compound, symmetry, case, functional, remark, result
SiFN(CH3)2* → SiN(CH3)2* + F* on Si-terminated HfSi(210) (b < c < a), -, -, harmonic transition-state theory on optB88-vdW//rev-vdW-DF2, the same calculation in rev-vdW-DF2 missed its lab check on barriers, "log10 of the forward rate constant in s⁻¹ at 200 °C 7.5; log10 of the forward rate constant in s⁻¹ at 300 °C 8.5; log10 of the forward rate constant in s⁻¹ at 400 °C 9.2; log10(k_rev/s⁻¹) at 300 °C, per site at unit coverages 6.5"
"aqueous conversion of [WCl2(OH)3(H2O)]⁻ (octahedral, triplet) to [WCl2(OH)3]⁻ (trigonal bipyramidal, triplet)", -, water in the balanced reaction taken as liquid, PBE0-D3(BJ)/SMD//B3LYP-D4 with no outer waters, not checked against measurements, standard Gibbs energy change at 25 °C -7.5 kJ mol⁻¹
polar Pca2₁ phase of HfO2 with 6.25 cat.% Sr and 12.5 cat.% Ta, -, "zero external stress, single Hf26Ta4Sr2O64 SQS cell, concerted ferroelectric switching via tetragonal geometry", HSE06 on r²SCAN+rVV10 geometries, -, calculated E_gap (at the transition state) 5.2 eV
product complex of the gas-phase protolysis Ta((CH3)3CN)(N(CH3)2)3 + (CH3)3CNH2 → Ta((CH3)3CNH)((CH3)3CN)(N(CH3)2)2 + HN(CH3)2, -, singlet spin state, PBE0-D3(BJ)//ωB97X-D3(BJ), not checked against measurements, ΔH_298 with respect to the isolated reactants -32.6 kJ mol⁻¹
second transition state in the aqueous cleavage of the Ge-Ge bond of Ge(OH)3-GeH3 (a cluster model of germanium) by acid hydrolysis with H3O⁺, -, "3 further explicit waters, etchant at 1 mol/L, associative path; at this point: Ge-Ge breaks and 2 H transfers", ωB97M-V/SMD//B3LYP-D4, -, WBI(Ge–Ge_leaving) 0.10; IAO atomic charge at the Ge centre 1.77 e; charge of the departing Ge atom in the intrinsic atomic orbital basis -0.38 e
the reaction CH3N* → CH2N* + H* on Al/Ru-terminated RuAl(110), -, -, RPBE//rev-vdW-DF2, not checked against measurements, reaction energy for separately adsorbed reactants and products -0.12 eV
hexagonal La2O3, "P-3m1, #164", "Y_La-Y_La associate, charge -1, spin 1/2, about C1 symmetry, nucleus: La with 7 O at 2.36 to 2.89 Å, 3.73 Å from the atom with the most spin", PBEsol on HSE06 geometries, the defect's images may have set the spin's place, net spin within the atom's Voronoi cell 0.062 electrons
clean InAs(001)-β2(2×4), -, "reaction AsH3(g) → AsH2* + H* (dissociative adsorption; AsH2 goes to the In atom and H to the As atom) at a threefold atom at the trench's edge and the dimer atom that it bears (bare In and bare As), 2.96 nm² cell", r²SCAN+rVV10, -, "d(As–In) at the TS (bond formed) 2.71 angstrom; d(H–As) at the TS (bond formed) 1.85 angstrom; R(As-H) in the transition-state geometry, bond broken 1.79 angstrom; lower limit of the transition-state imaginary frequency 808 cm⁻¹"
amorphous HfO2 bearing 6.7 fluorine atoms per square nanometer, -, "surface Hf atom (bonded to 5 O and F, and to F of the adsorbate; 3.3 Å below the adsorbate-free surface's top heavy atom) beside intact adsorbed SiF4, θ = 0.84 nm⁻²", HSE06 ΔSCF on r²SCAN+rVV10 geometries, "its lab check passed, but had no case like this; one small patch, and a learned potential made the glass; the surface is metastable, as it has a lower form; a bond of the surface opens; less sure for a transition metal in a compound", hafnium 4f7/2 core-electron binding energy shift (ΔCEBE) from the same level in the substrate 0.65 eV
Ti2AlN (titanium aluminum nitride), "P6_3/mmc, #194", "Mn+1AXn (MAX) phase, pulled along [2-1-10], remaining stress components fully relaxed", r2SCAN, -, volume change at 15% tensile strain 8.7 %; volume change at 17.5% tensile strain 9.9 %
a-SiCN:H with 21 at.% H (modeled as Si46N32C26H28), -, "reaction Si-H + HCl → Si-Cl + H2 of one molecule with one Si-H bond, single site chosen for low TS energy, bond length: 1.49 Å, attacked Si coordination: 1 H + 3 C, leaving H coordination: 1 Si", transition-state theory on r²SCAN+rVV10, not checked against measurements; the glass is a bond-switching model; this glass's gap and easiest reactions may be those of defects; may be several orders of magnitude too high; no tunnelling or back reaction, decadic logarithm of the rate coefficient in s⁻¹ for a molecule in the site neighbouring the bond at 25 °C -3.8; log10 of the number of reactions per bond per second at 25 °C when equilibrated with the gas at 1 bar -7.1
a-InGaZnO (In:Ga:Zn = 4:2:3), -, "O atom (bonded to 2 In and 1 Zn; 2.97 Å from the defect) at an O vacancy (charge 0; the missing O was bonded to 1 In, 1 Ga and 2 Zn; nearest metals Ga at 1.5 Å, Zn at 1.7 Å, Zn at 2.1 Å, In at 2.4 Å and Zn at 3.4 Å)", r2SCAN, not checked against measurements; a learned potential made the glass; with the core hole its sign may differ, initial-state O 1s binding energy relative to the average for oxygen in the defect-free film -0.09 eV; initial-state ΔBE(O 1s) vs. the same atom without the defect 0.23 eV
amorphous In-Ga oxide (In:Ga = 1:5), -, "In atom (bonded to 6 O at 2.10 to 2.62 Å), defect-free, quenched sample 5", HSE06 on r²SCAN geometries, "such values missed their lab check, which had only other elements; a learned potential made the glass", C_Q(¹¹⁵In) 235 MHz
a-InGaZnO (In:Ga:Zn = 1:4:1), -, "Ga atom (bonded to 4 O at 1.78 to 1.87 Å) (the lower in coupling of 2 such), melt-quench model no. 5, without defects", HSE06 on r²SCAN geometries, such values missed their lab check; a learned potential made the glass, quadrupole interaction constant C_Q of the ⁷¹Ga nucleus -22.0 MHz
amorphous indium gallium oxide with an atomic In:Ga ratio of 2:1, -, "O atom (bonded to 3 In and 1 Ga at 1.88 to 2.34 Å), melt-quench model no. 4, without defects", r2SCAN, such values missed their lab check; a learned potential made the glass, oxygen-17 quadrupolar coupling C_Q -2.58 MHz; quadrupolar asymmetry parameter η_Q 0.61
cubic BAs, -, "point defect H_i, charge -1, C3v symmetry, local vibrational mode: the 2nd highest of 4, a bend or wag of H across its bond to B, 2-fold degenerate", HSE06 at r²SCAN's lattice, -, vibrational wavenumber in the harmonic approximation using a cell with 64 sites and a single k point 1218 cm⁻¹
a shorted capacitor of wurtzite Al0.67Sc0.33N (0001) between Ti-ended TiN(111) electrodes, -, "8 cation planes thick, ordered alloy with zigzag chains of the rarer cation, rock-salt TiN strained to fit the film, single domain, with 1/3 F added for each outermost cation at its top interface, polarized toward the top interface", PBEsol on r²SCAN+rVV10 geometries, not checked against measurements; the electrode is strained by up to 5.6%, electron barrier shift ΔΦ_e at the upper interface (nonstoichiometric minus stoichiometric) -0.50 eV
non-crystalline InGaZnO4, -, "H atom (neighbours Ga at 1.63 Å (which has 4 O), In at 2.24 Å (5 O); nearest O at 2.49 and 2.52 Å) at an O vacancy with one H 4.1 Å away (charge -1; as H on metal; the missing O was bonded to 2 Ga and 1 Zn; the metals nearest to the vacant site are In at 2.0 Å, In at 2.1 Å, In at 2.4 Å, Ga at 2.8 Å and Ga at 3.5 Å)", LAK on r²SCAN geometries, "such values missed their lab check, which had only other elements; a learned potential made the glass; it may ionize in a larger cell; metals trap two of the electrons, and in HSE06 such forms are almost never as stable as charge +1", ²H QCC (C_Q) 0.050 MHz; quadrupolar asymmetry parameter η_Q 0.28
the aqueous cleavage of the Al-As bond of AlCl2(H2O)-AsH2 (a cluster model of AlAs) by OH⁻, -, "3 further explicit waters, etchant at 1 mol/L, hydrolysis", ωB97M-V/C-PCM//B3LYP-D4, "this method missed its lab check; the change with temperature is unreliable; the metal has fewer neighbors than in many solids, so may react far more easily than its film; the metal may hold too few waters; ωB97M-V's barriers on metals are below measured ones", "log₁₀(k_TST/s⁻¹) per bond (80 °C, [etchant] = 1 M) 8.5"
additional nickel atom in the amorphous Zn2SiO4 matrix, -, "charge -1 e, most stable site in each amorphous cell, cell-averaged", r2SCAN, a learned potential made the glass, atoms-in-molecules (AIM) charge on Ni 0.47 e; M_tot 1 μB
wurtzite GaN with Sr on 8.33% of the cation sites and Si on 8.33% of the cation sites, -, "stress-free, one quasi-random Ga40Sr4Si4N48 cell, uniform polarization reversal through the layered hexagonal structure", HSE06 on r²SCAN+rVV10 geometries, not checked against measurements, energy barrier for polarization reversal 462.3 meV per formula unit
a-InGaZnO (In:Ga:Zn = 2:3:1), -, "12 O atoms (those within 4 Å of the defect) at interstitial H (charge -1; as H on metal; nearest metals In at 1.8 Å, Ga at 1.9 Å, In at 2.5 Å, Zn at 2.6 Å and In at 3.2 Å)", r2SCAN, "not checked against measurements; a learned potential made the glass; usually not the lowest form at this charge; without the cell's charged background, about 0.2 eV higher per unit of positive charge", initial-state ⟨E_B(defect) − E_B(no defect)⟩ for the O 1s level of the same atoms -0.02 eV
ZnO (space group P6_3mc) doped with 5.9×10²⁰ cm⁻³ of Mo replacing 1.39% of the Zn atoms, -, "neutral impurities periodically arranged on sites of 3m symmetry, undoped crystal's r2SCAN cell dimensions, no spin-orbit interaction", r2SCAN, not checked against measurements; the Fermi level is uncertain, E_F − E_C 1.199 eV
the reaction CCHCHCHCHC* → CCHCHCHCC* + H* on Ir(111) precovered with 3.9 N per nm², -, 1.03 nm² cell, rev-vdW-DF2, "not checked against measurements; the layer rearranges into a higher form than its reference, and a lower one may exist", reaction energy for separately adsorbed reactants and products 0.49 eV